Simulation summary

Ge2O6Te in P31m
functional: r2SCAN meta-GGA
formation energy: -1.46 eV/atom

HfO2 in R-3
functional: r2SCAN meta-GGA
formation energy: -3.69 eV/atom
experimental value: HfO2 (monoclinic, P21/c): formation enthalpy -1144.7 kJ/mol (298 K)

Al6MgSiP8 in Pm
functional: r2SCAN meta-GGA
formation energy: -0.67 eV/atom

BaKB6Se in C222_1
functional: r2SCAN meta-GGA
formation energy: -0.66 eV/atom

ruthenium arsenide in Pm-3m
functional: r2SCAN meta-GGA
formation energy: 0.07 eV/atom

TiTmO3Cl in C2/m
functional: r2SCAN meta-GGA
formation energy: -3.44 eV/atom

neodymium iridate in Cmc2_1
functional: r2SCAN meta-GGA
formation energy: -2.04 eV/atom

Ge7Si in P-43m
functional: r²SCAN+rVV10
formation energy: 0.00 eV/atom